Crystal & Case & Theory & Remark & Result \\
\hline
α-cristobalite SiO$_2$ cut along the (101) plane and hydroxylated to 4.9 Q³ Si–OH groups per nm² & etch step (*O)2Si(OH)2 + H2O(g) → (*O)Si(OH)3 + *OH (H2O breaking the Si-O back bond, with a neighbouring group of the surface as the proton's relay; once the site has reacted with 1 H2O), 1.63 nm² cell & transition-state theory on HSE06-D3(BJ)//r²SCAN+rVV10 & r2SCAN+rVV10 missed its lab check on barriers; a higher saddle may lie on the way & log₁₀ of the barrier-crossing rate (s⁻¹ per free site) from the gas phase at 25 °C and 1 Torr -21.5; log₁₀ of the barrier-crossing rate (s⁻¹ per free site) from the gas phase at 250 °C and 1 Torr -11.9; log₁₀ of the barrier-crossing rate (s⁻¹ per free site) from the gas phase at 600 °C and 1 Torr -6.7; log10 of the elementary-step rate constant in s⁻¹ from the adsorbed state at T = 25 °C -21.1; log10 of the elementary-step rate constant in s⁻¹ from the adsorbed state at T = 250 °C -7.2; log10 of the elementary-step rate constant in s⁻¹ from the adsorbed state at T = 600 °C 0.1 \\
otherwise H-covered 4H-SiC(000-1) with bilayer steps & reaction SiCl4(g) → SiCl3* + Cl* (dissociative adsorption) at two neighbouring atoms of a step's edge (bare Si and bare Si), 2.62 nm² cell & transition-state theory on HSE06-D3(BJ)//r²SCAN+rVV10 & r2SCAN+rVV10 missed its lab check on barriers; a spin crossing wasn't calculated; a structure isn't fully relaxed; its electronic state is in doubt & log10 r (r in s⁻¹ per free site), from the gas phase at 1 Torr and 1100 °C 2.7; log10 r (r in s⁻¹ per free site), from the gas phase at 1 Torr and 1350 °C 2.8; log10 r (r in s⁻¹ per free site), from the gas phase at 1 Torr and 1600 °C 2.8 \\